Calculated properties

HSE06 run on diamond cubic Si in Fd-3m, Bi on Si's site next to Te on Si's site, charge 0, spin 1/2, about C3v symmetry, nucleus: Si with 3 Si at 2.33 to 2.34 Å and 1 Te at 2.58 Å, with the most spin, mean of 3 alike (remark: probably depends on the cell's size; the isotropic part lacks core polarization) finished: principal ²⁹Si hyperfine value (smallest in size) = -1.32 MHz, principal ²⁹Si hyperfine value (middle in size) = -1.41 MHz, principal ²⁹Si hyperfine value (largest in size) = -30.6 MHz
HSE06 run on 3C-SiC in F-43m, substitutional manganese on the silicon site (Mn_Si), 3C polytype, charge +1, spin 1, about Td symmetry, nucleus: Si with 4 C at 1.88 to 1.89 Å, 5.34 Å from the atom with the most spin, mean of 12 alike (remark: may be spin-contaminated; the isotropic part lacks core polarization) finished: principal ²⁹Si hyperfine value (smallest in size) = -0.68 MHz, principal ²⁹Si hyperfine value (middle in size) = -0.68 MHz, principal ²⁹Si hyperfine value (largest in size) = -0.98 MHz